Simulation summary

We ran DFT-r2SCAN on LiEu2Ge3 in Pnnm and found that its CIE L* is 69, its CIE 1976 a* coordinate is 0.00, its b* coordinate in CIELAB colour space is 0.00 and its CIE 1976 a,b chroma is 1. When KFeHBP2O9 in P-1 is calculated with r²SCAN+U, the shear modulus μ is 39.6 GPa, the Young modulus is 99.5 GPa, the Poisson's coefficient ν is 0.26, the crystal density is 3.03 g/cm^3, the bulk modulus is 64.3 GPa and the universal anisotropic index is 0.99. In the lab, it shows a density of 3.031 g/cm³ (triclinic, single crystal, calculated from X-ray cell). We ran r²SCAN+U on Li2Ni3AsO8 in R-3 and found that its energy above hull (E_hull) is 23 meV atom⁻¹ and its crystal density is 4.87 g/cm^3. When Mn2Fe2IrPtAl2 in P-4m2 is calculated with DFT-r2SCAN, the per-atom electron population of the occupied Pt(5d) states is 9.0, the platinum 5d band centre (filled states only, Fermi level at zero) is -4.33 eV, the per-atom electron population of the occupied Al(3p) states is 2.6 and the aluminum 3p band centre (filled states only, Fermi level at zero) is -3.98 eV.